We ran r2SCAN+rVV10 on body-centered cubic Li(111)/fcc Co(111), lattice match 2 and found that its work of separation per unit area is 2.18 J/m², its minimum distance across the interface d_min is 2.50 Å and its CPD is -2.28 eV. When Pm-3m TaIr3(110) on Pa-3 PtP2(100), fit 3 is calculated with r2SCAN+rVV10 (remark: this method failed a lab check: work of separation), the work of separation per unit area is 3.83 J/m².